Computed values

PBEsol run on Sc2FePt, thin (110)-oriented layer, approximately 11 Å thick, with Cu on the outermost Fe sites finished: mean nearest-neighbour (NN) spacing = 2.677 Å, z_max − z_min of the atomic positions = 9.127 Å, nearest-neighbour separation between a substitutional atom and the host film = 2.609 Å
r2SCAN run on Y5Bi4Te [I4/m], (100) surface, thickness t = 9.8 Å (remark: doubtful) finished: N(E) within ~0.2 eV of EF = 0.349 states/eV per atom